Simulation summary

- (210) cubic HgLu3N surface (space group No. 221): r2SCAN γ_surf 1.67 J/m²
- Rb3Sn4 (space group Immm): r2SCAN density ρ 4.04 g/cm³, formation energy ΔEcp relative to the most competing phases 57 meV atom⁻¹, cohesion energy 2.46 eV per atom, density of states at the Fermi level 0.41 per eV per atom
- orthorhombic HfSi (space group No. 63): r2SCAN shear elastic modulus 102 GPa, Young's modulus (Y) 254 GPa
- cubic InMg3N (space group No. 221): r2SCAN+rVV10 particle elongation (Gibbs–Wulff construction) 1, equilibrium morphology flatness 1, fraction of the Wulff shape covered by the predominant {hkl} family 70 %, area-weighted mean surface energy from the Wulff construction 0.977 J/m², formation energy of a 5 nm nanoparticle -0.317 eV per atom, equilibrium crystal shape (ECS) sphericity Ψ 0.90